formula & symmetry & system & functional & remark & result \\
\hline
cubic BiScPb$_2$O$_6$ & Fm$\bar{3}$m & - & MACE-MPA-0 (machine-learned potential) & - & formation energy -1.72 eV/atom \\
tetragonal AlPt$_{12}$Mo$_3$ & P4/mmm & - & GGA-PBEsol & - & formation energy -0.30 eV/atom \\
trigonal CrRbS$_2$O$_8$ & P$\bar{3}$ & shear strain of +3.6% between the [0001] and [1$\bar{1}$00] directions & r²SCAN & doubtful & harmonic average of the effective mass of holes over crystal directions 6.517 m₀ \\
tetragonal InRh$_2$Np$_2$ & P4/mbm & - & PBEsol+SOC & - & near-Fermi-level density of states (DOS, window half-width ≈ 0.2 eV) 2.240 states/eV per atom; max. atomic spin moment m$_s$ 2.809 μB; magnitude of the largest atomic orbital magnetic moment 2.688 μB \\